Simulation summary

| formula | space group | case | theory | remark | result |
|---|---|---|---|---|---|
| Rh3Sn | No. 194 | neutral rhodium on the tin site (RhSn), tin-rich, 24 atoms/cell | LDA | doubtful: it includes the strain energy of another functional's geometry | formation energy 2.1 eV |
| AgBiOSe | No. 129 | - | N12 | doubtful: it includes the strain energy of another functional's geometry | ΔHf -0.6 eV/atom |
| PdPb2 (100) surface | No. 140 | film thickness 17.2 Å | r²SCAN | - | N(E) within ~0.2 eV of EF 0.504 states/eV per atom |
| TiW2Mn | No. 129 | molybdenum replacing manganese (MoMn), x_Mo = 25% | AM05 | - | N(E) within ~0.4 eV of EF 0.657 states/eV per atom |